Relaxed structures from a DFT study of P on In's site next to P on In's site in InP (F-43m)

They can include metastable forms, forms that only their symmetry keeps from distorting, and reference structures, such as a clean host or a free molecule. Many lattices were held, and may come from another functional. Learned potentials proposed many of the starting structures, and made any amorphous part.

A supercell with the defect (106 In and 110 P atoms, charge -2), relaxed in r2SCAN:
216
Lattice="0 0 17.7201 0 17.7203 0 -17.7203 0 0" pbc="T T T"
In -5.921 5.932 0.007
In -0.001 5.905 0.001
In -11.789 17.711 0.017
P -0.961 0.442 0.609
P -16.669 17.39 0.602
P -1.474 4.382 1.437
P -1.459 10.37 1.445
P -16.272 13.341 1.392
P -1.851 16.277 1.366
P -15.831 1.521 1.483
P -10.314 1.485 1.484
P -4.512 1.503 1.486
P -13.212 4.495 1.502
P -7.41 4.463 1.48
P -16.243 7.387 1.47
P -10.332 7.428 1.488
P -4.406 7.374 1.477
P -7.373 10.322 1.483
P -13.324 10.36 1.477
P -10.324 13.262 1.47
P -4.448 13.282 1.469
P -13.237 16.2 1.479
P -7.403 16.237 1.477
In -17.705 14.984 2.726
In -0.006 2.779 2.794
In -2.926 5.878 2.941
In -0.009 8.883 2.928
In -2.921 11.842 2.936
In -14.825 11.876 2.91
In -5.932 14.748 2.941
In -3.141 0.001 3.038
In -11.762 2.977 2.965
In -5.958 2.984 2.969
In -14.79 5.897 2.955
In -8.863 5.948 2.967
In -11.85 8.88 2.951
In -5.871 8.864 2.957
In -8.859 11.792 2.956
In -11.773 14.741 2.964
In -8.857 17.718 2.969
In -14.546 17.7 3.08
P -16.279 4.337 4.342
P -1.426 13.412 4.314
P -1.488 1.426 4.392
P -4.424 4.425 4.428
P -13.314 7.385 4.431
P -7.36 7.399 4.44
P -1.462 7.373 4.413
P -10.354 10.334 4.435
P -16.256 10.365 4.41
P -4.397 10.353 4.426
P -13.305 13.294 4.418
P -7.389 13.267 4.44
P -16.236 16.29 4.39
P -13.168 1.527 4.531
P -7.4 1.484 4.458
P -10.317 4.464 4.458
P -10.319 16.236 4.455
P -4.526 16.202 4.51
In -0.02 11.882 5.85
In -2.928 2.939 5.884
In -14.782 2.963 5.905
In -8.86 2.969 5.938
In -17.703 5.858 5.858
In -11.828 5.924 5.918
In -5.885 5.913 5.913
In -14.791 8.879 5.897
In -8.859 8.868 5.906
In -2.931 8.86 5.9
In -11.839 11.816 5.905
In -5.886 11.808 5.913
In -8.852 14.749 5.926
In -14.795 14.775 5.884
In -2.927 14.752 5.897
In -0.001 17.713 5.911
In -5.952 0.007 5.967
In -11.753 17.707 5.982
P -16.243 1.474 7.385
P -10.307 1.491 7.444
P -4.408 1.475 7.381
P -13.307 4.44 7.39
P -7.36 4.439 7.397
P -1.464 4.415 7.373
P -16.259 7.368 7.359
P -10.335 7.39 7.388
P -4.408 7.386 7.387
P -13.308 10.338 7.384
P -7.378 10.336 7.384
P -1.459 10.359 7.357
P -16.256 13.304 7.376
P -10.354 13.284 7.387
P -4.407 13.282 7.386
P -13.312 16.244 7.381
P -7.403 16.228 7.432
P -1.474 16.239 7.389
In -0.007 2.931 8.878
In -11.84 2.956 8.878
In -5.872 2.957 8.865
In -14.788 5.914 8.869
In -8.856 5.909 8.863
In -2.932 5.899 8.86
In -17.718 8.865 8.858
In -11.824 8.867 8.86
In -5.895 8.86 8.86
In -14.787 11.82 8.866
In -8.861 11.816 8.859
In -2.919 11.82 8.882
In -11.848 14.756 8.864
In -5.876 14.761 8.878
In 0 14.769 8.899
In -14.795 17.7 8.89
In -8.858 17.711 8.92
In -2.947 17.712 8.884
P -7.345 1.477 10.344
P -16.255 4.425 10.349
P -10.341 4.435 10.334
P -13.302 7.389 10.334
P -7.376 7.383 10.336
P -10.338 10.337 10.334
P -4.418 10.33 10.332
P -16.272 10.359 10.35
P -7.375 13.279 10.333
P -10.377 16.239 10.349
P -1.453 1.444 10.368
P -13.317 1.479 10.353
P -4.397 4.423 10.356
P -1.462 7.364 10.354
P -13.321 13.3 10.353
P -1.464 13.283 10.369
P -16.249 16.239 10.379
P -4.395 16.217 10.367
In -14.808 2.935 11.848
In -2.936 2.916 11.838
In -8.846 2.953 11.792
In -11.823 5.913 11.807
In -5.888 5.909 11.81
In -14.785 8.876 11.804
In -8.857 8.865 11.811
In -2.922 8.881 11.824
In -11.839 11.807 11.804
In -5.876 11.823 11.822
In -8.875 14.753 11.794
In -11.865 17.703 11.841
In -5.873 17.709 11.824
In -0.015 5.862 11.866
In -17.628 11.923 11.924
In -14.876 14.668 11.909
In -2.84 14.83 11.912
In -0.105 17.588 11.925
P -16.268 1.427 13.306
P -4.394 1.44 13.333
P -10.319 1.468 13.254
P -13.294 4.429 13.283
P -7.374 4.428 13.277
P -16.26 7.391 13.29
P -10.341 7.387 13.284
P -4.41 7.382 13.284
P -13.315 10.346 13.292
P -7.375 10.335 13.281
P -1.468 10.369 13.283
P -10.349 13.283 13.277
P -4.4 13.283 13.282
P -13.342 16.229 13.31
P -7.403 16.238 13.26
P -1.455 4.338 13.387
P -16.444 13.508 13.508
P -1.248 15.986 13.511
In -2.906 17.494 14.649
In -11.752 2.98 14.722
In -14.782 5.911 14.747
In -8.84 5.922 14.748
In -14.875 11.899 14.654
In -5.937 14.728 14.715
In -14.777 0.006 14.834
In -5.908 2.931 14.752
In -2.941 5.904 14.77
In -11.839 8.865 14.753
In -5.88 8.875 14.761
In -0.004 8.902 14.771
In -8.876 11.801 14.752
In -2.853 11.902 14.831
In -11.829 14.767 14.758
In -8.862 17.711 14.753
In -17.698 2.811 14.891
P -1.29 13.511 16
P -13.185 1.49 16.199
P -7.396 1.476 16.237
P -10.315 4.46 16.237
P -4.472 4.455 16.225
P -13.311 7.388 16.241
P -7.379 7.406 16.234
P -1.47 7.386 16.243
P -10.356 10.333 16.239
P -16.257 10.388 16.237
P -4.404 10.357 16.222
P -13.304 13.269 16.2
P -7.396 13.264 16.234
P -10.331 16.237 16.235
P -4.502 16.212 16.201
P -16.236 4.417 16.251
P -1.597 1.286 16.361
P -16.332 16.439 16.405
In -3.005 14.576 17.491
In -14.57 3.063 17.624
In -0.114 11.935 17.591
In -14.771 14.809 17.621
In -8.856 2.964 17.712
In -3.033 2.961 17.698
In -11.78 5.961 17.707
In -14.799 8.898 17.694
In -8.859 8.88 17.711
In -2.948 8.882 17.716
In -11.845 11.823 17.705
In -5.905 11.793 17.712
In -8.862 14.751 17.706
In -5.922 17.698 17.703
